According to r2SCAN, Reuss's bound at 300 K, Sc3NiSi3 (C2/m) has a BR (300 K, r2SCAN) of 113.6 GPa.
At the r2SCAN+rVV10, Reuss's bound at 300 K level, silver tin diselenide (R3̄m) shows a BR (300 K, r2SCAN) of 65.7 GPa.
According to r2SCAN, Reuss's bound at 300 K, aluminum has a BR (300 K, r2SCAN) of 85.9 GPa. When it is measured, the bulk modulus is 72 GPa (298 K).
According to r2SCAN, Reuss's bound at 300 K, Fe5Co24 (I-43m) has a BR (300 K, r2SCAN) of 203.3 GPa.
According to r2SCAN, Reuss's bound at 300 K, A15 Mo3Ge (Pm-3n) has a BR (300 K, r2SCAN) of 245.7 GPa.
According to r2SCAN, Reuss's bound at 300 K, Co7Ni2 (Cmcm) has a BR (300 K, r2SCAN) of 208.6 GPa.
At the r2SCAN, Reuss's bound at 300 K level, PrRuO3 (Pnma) shows a BR (300 K, r2SCAN) of 187.7 GPa.
According to r2SCAN, Reuss's bound at 300 K, Sn3GeO8 (Immm) has a BR (300 K, r2SCAN) of 200.1 GPa.
At the r2SCAN, Reuss's bound at 300 K level, scheelite-type lithium lutetium fluoride shows a BR (300 K, r2SCAN) of 86.0 GPa. In experiments on LiLuF4 (I41/a), the bulk modulus is 85 GPa (scheelite, 298 K, Birch-Murnaghan fit, synchrotron powder XRD).
According to r2SCAN, Reuss's bound at 300 K, Ba₆Mg₂₃ (Fm3̄m) has a BR (300 K, r2SCAN) of 24.1 GPa.
According to r2SCAN, Reuss's bound at 300 K, forsterite (magnesium orthosilicate) (Pnma) has a BR (300 K, r2SCAN) of 122.8 GPa. Experimentally, Mg2SiO4 (Pnma) has a bulk modulus of 127 GPa.
According to r2SCAN+rVV10, Reuss's bound at 300 K, α-germanium telluride has a BR (300 K, r2SCAN) of 31.8 GPa. In the lab, it shows a bulk modulus of 49.9 GPa.
At the r2SCAN, Reuss's bound at 300 K level, antiperovskite Sc₃AlC shows a BR (300 K, r2SCAN) of 102.5 GPa.
At the r2SCAN, Reuss's bound at 300 K level, HfTiN (Cmmm) shows a BR (300 K, r2SCAN) of 200.1 GPa.
According to r2SCAN, Reuss's bound at 300 K, CaSi2O5 (P-1) has a BR (300 K, r2SCAN) of 114.7 GPa. When CaSi2O5 (titanite A2/a, C2/c) is measured, the bulk modulus is 178.2 GPa (isothermal, A2/a phase stable above about 0.2 GPa, K' fixed at 4, high-pressure X-ray diffraction).
According to r2SCAN, Reuss's bound at 300 K, Pd2Zn (Pnma) has a BR (300 K, r2SCAN) of 154.4 GPa.
At the r2SCAN, Reuss's bound at 300 K level, HgTi₃N₂ (P6₃/mmc) shows a BR (300 K, r2SCAN) of 173.7 GPa.
According to r2SCAN, Reuss's bound at 300 K, LaHf₃N₄ (R3̄m) has a BR (300 K, r2SCAN) of 213.2 GPa.
At the r2SCAN, Reuss's bound at 300 K level, SrLaGa₃O₇ (Cmm2) shows a BR (300 K, r2SCAN) of 102.9 GPa.
At the r2SCAN+rVV10, Reuss's bound at 300 K level, K₂LiAlAs₂ (Ibam) shows a BR (300 K, r2SCAN) of 27.0 GPa.
At the r2SCAN, Reuss's bound at 300 K level, NaSrCu (P3̄m1) shows a BR (300 K, r2SCAN) of 10.9 GPa.
At the r2SCAN, Reuss's bound at 300 K level, Nd₃Te₄ (I4̄3d) shows a BR (300 K, r2SCAN) of 50.3 GPa.
According to r2SCAN, Reuss's bound at 300 K, lithium orthozirconate (Cmcm) has a BR (300 K, r2SCAN) of 68.6 GPa.
At the r2SCAN, Reuss's bound at 300 K level, NiCu2Zn (P4/mmm) shows a BR (300 K, r2SCAN) of 156.6 GPa.
At the r2SCAN, Reuss's bound at 300 K level, TiW2Si6 (I4/mmm) shows a BR (300 K, r2SCAN) of 192.9 GPa.
At the r2SCAN, Reuss's bound at 300 K level, Co₉Ge₄B₂ (I4̄2m) shows a BR (300 K, r2SCAN) of 184.0 GPa.
At the r2SCAN, Reuss's bound at 300 K level, PtGeS (Pca2₁) shows a BR (300 K, r2SCAN) of 141.9 GPa.
According to r2SCAN, Reuss's bound at 300 K, cubic Laves phase lanthanum dialuminide has a BR (300 K, r2SCAN) of 67.4 GPa. In experiments on it, the bulk modulus is 69 GPa.
According to r2SCAN, Reuss's bound at 300 K, Fe₃AlH (Pm3̄m) has a BR (300 K, r2SCAN) of 143.2 GPa.
According to r2SCAN+rVV10, Reuss's bound at 300 K, Mg₂ScCr₃S₈ (R3̄m) has a BR (300 K, r2SCAN) of 83.3 GPa.
At the r2SCAN, Reuss's bound at 300 K level, TaRuSb (F-43m) shows a BR (300 K, r2SCAN) of 187.3 GPa.
According to r2SCAN, Reuss's bound at 300 K, ScGeSi (Cmcm) has a BR (300 K, r2SCAN) of 81.5 GPa.